ordered In0.5Ga0.5Sb (P3m1), +2% [11-20] uniaxial strain, lateral dimensions fixed | PET-OMat-S (machine-learned potential) (remark: without LO-TO splitting) | highest optical phonon frequency at Γ: 186 cm⁻¹
PbF2, sheet | PBEsol (remark: without LO-TO splitting) | highest optical phonon frequency at Γ: 243 cm⁻¹
Cu4Br3Cl (Pm-3m) | r2SCAN (remark: without LO-TO splitting) | highest optical phonon frequency at Γ: 155 cm⁻¹
Y2CdS4 thiospinel, external pressure of 1 GPa | r2SCAN+D3(BJ)-ATM (remark: without LO-TO splitting) | highest optical phonon frequency at Γ: 348 cm⁻¹
zinc indium selenide (ZnIn2Se4) (I-4), +1.5% (001) biaxial strain | r2SCAN (remark: without LO-TO splitting) | highest optical phonon frequency at Γ: 209 cm⁻¹
HfO2 (P42/nmc) | PBE (remark: without LO-TO splitting) | highest optical phonon frequency at Γ: 651 cm⁻¹ [observed: HfO2 (monoclinic, P21/c): highest zone-centre phonon = 774 cm⁻¹ (highest Raman-active mode, Raman spectroscopy)]
ordered InAs0.25Sb0.75 (P-4m2) | PBE (remark: without LO-TO splitting) | highest optical phonon frequency at Γ: 184 cm⁻¹
C15 ThRu2, +1% (001) biaxial strain | CHGNet 0.3.0 (machine-learned potential) (remark: without LO-TO splitting) | highest optical phonon frequency at Γ: 48 cm⁻¹
La3Sc3Hg2C2 (P-4m2) | PET-MAD-S 1.6 (machine-learned potential) (remark: without LO-TO splitting) | highest optical phonon frequency at Γ: 482 cm⁻¹
tantalum diselenide (TaSe2), 2D sheet, using the TaS2 cell parameters | PET-OMat-S (machine-learned potential) (remark: without LO-TO splitting) | highest optical phonon frequency at Γ: 273 cm⁻¹
B2 MgAg, +3% [110] uniaxial strain, lateral dimensions fixed | PBE (remark: without LO-TO splitting) | highest optical phonon frequency at Γ: 196 cm⁻¹
ordered Ge0.5Si0.5O2 (Cmmm), (100) biaxial strain, ε∥ = +1%, ε⊥ = 0 | PBE (remark: without LO-TO splitting) | highest optical phonon frequency at Γ: 823 cm⁻¹